First-principles data

DFT-r2SCAN run on YRuGa3 (Pm-3m, #221), Ru 3d core-level photoemission, reference: ruthenium, in space group 194 finished: Fermi-level-referenced binding energy (BE) = 279.16 eV, core-level shift (CLS) = -0.84 eV, core-level shift excluding final-state screening = -1.03 eV, relaxation contribution to the binding energy shift = 0.19 eV
DFT-r2SCAN run on MnP-type NiGe, Ni 2p core-level photoemission, reference: NiAl, in space group 221 finished: Fermi-level-referenced binding energy (BE) = 853.08 eV, core-level shift (CLS) = 0.28 eV, core-level shift excluding final-state screening = 0.30 eV, relaxation contribution to the binding energy shift = -0.02 eV